We ran LAK on r²SCAN geometries on a Zn atom (bonded to 4 O; 3.49 Å from the defect) at an O vacancy holding one H (charge -1; as H on metal; the missing O was bonded to 3 In; nearest metals In at 1.4 Å, In at 2.1 Å, In at 2.3 Å, Zn at 2.9 Å and Zn at 3.3 Å) in amorphous mixed oxide of indium, gallium and zinc in the atomic proportions 4:2:3 (remark: such values missed their lab check; a learned potential made the glass; it may ionize in a larger cell; metals trap two of the electrons, and in HSE06 such forms are almost never as stable as charge +1) and found that its zinc-67 quadrupolar coupling C_Q is -29.8 MHz.

We ran r2SCAN meta-GGA on a Zn atom (neighbours O at 1.92, 1.94, 2.02 and 2.03 Å; nearest metal Ga at 3.06 Å; 2.67 Å from the defect) at interstitial H (charge +1; as a hydroxyl; nearest metals Zn at 2.5 Å, Zn at 2.5 Å, In at 2.6 Å, Zn at 2.7 Å and Ga at 3.1 Å) in amorphous InGaZnO4 (remark: such values missed their lab check; a learned potential made the glass; includes a lasting rearrangement of the glass) and found that its zinc-67 quadrupolar coupling C_Q is 23.3 MHz and its electric-field-gradient (EFG) asymmetry η is 0.55.

We ran LAK on r²SCAN geometries on a Zn atom (bonded to 4 O; 2.95 Å from the defect) at an O vacancy holding two H (charge 0; as two H on metals; the missing O was bonded to 2 In and 2 Zn; nearest metals Zn at 1.8 Å, In at 2.2 Å, In at 2.4 Å, Zn at 3.0 Å and Ga at 3.4 Å) in amorphous mixed oxide of indium, gallium and zinc in the atomic proportions 1:1:2 (remark: such values missed their lab check; a learned potential made the glass) and found that its zinc-67 quadrupolar coupling C_Q is 38.9 MHz.

When a Zn atom (bonded to 4 O; 2.61 Å from the defect) at interstitial H (charge -1; as a hydroxyl; nearest metals Zn at 2.0 Å, Zn at 2.2 Å, Zn at 2.6 Å, In at 2.6 Å and Zn at 2.7 Å) in amorphous ternary oxide containing indium and zinc in a mole ratio of 1 to 3 is calculated with HSE06 on r²SCAN geometries (remark: such values missed their lab check; a learned potential made the glass; it may ionize in a larger cell; metals trap two of the electrons, and in HSE06 such forms are almost never as stable as charge +1), the zinc-67 quadrupolar coupling C_Q is 27.5 MHz.

When a Zn atom (bonded to 4 O; to 5 O without the defect; 3.05 Å from the defect) at an O vacancy holding one H (charge +1; as H on metal; the missing O was bonded to 2 In and 2 Zn; nearest metals Zn at 1.9 Å, In at 2.1 Å, In at 2.9 Å, Zn at 3.1 Å and Ga at 3.1 Å) in amorphous mixed oxide of indium, gallium and zinc in the atomic proportions 3:1:2 is calculated with HSE06 on r²SCAN geometries (remark: such values missed their lab check; a learned potential made the glass), the zinc-67 quadrupolar coupling C_Q is 33.3 MHz.

We ran r2SCAN meta-GGA on a Zn atom (bonded to 4 O at 1.87 to 2.34 Å) in amorphous ternary oxide containing indium and zinc in a mole ratio of 1 to 1 (defect-free, quenched sample 1) (remark: such values missed their lab check; a learned potential made the glass) and found that its zinc-67 quadrupolar coupling C_Q is 47.3 MHz and its electric-field-gradient (EFG) asymmetry η is 0.25.

When a Zn atom (bonded to 4 O; 3.83 Å from the defect) at an O vacancy (charge 0; the missing O was bonded to 2 In and 1 Ga; nearest metals Ga at 1.6 Å, In at 1.7 Å, In at 2.2 Å, Zn at 3.8 Å and In at 3.9 Å) in amorphous mixed oxide of indium, gallium and zinc in the atomic proportions 2:1:1 is calculated with r2SCAN meta-GGA (remark: such values missed their lab check; a learned potential made the glass), the zinc-67 quadrupolar coupling C_Q is -16.6 MHz and the electric-field-gradient (EFG) asymmetry η is 0.33.

We ran LAK on r²SCAN geometries on a Zn atom (bonded to 4 O and 1 H; to 5 O without the defect; 1.86 Å from the defect) at an O vacancy holding one H (charge +1; as H on metal; the missing O was bonded to 1 In, 1 Ga and 1 Zn; nearest metals Ga at 1.7 Å, Zn at 1.9 Å, In at 2.9 Å, Zn at 3.5 Å and Ga at 3.5 Å) in amorphous In-Ga-Zn oxide (In:Ga:Zn = 1:2:1) (remark: such values missed their lab check; a learned potential made the glass; includes a lasting rearrangement of the glass) and found that its zinc-67 quadrupolar coupling C_Q is 13.3 MHz.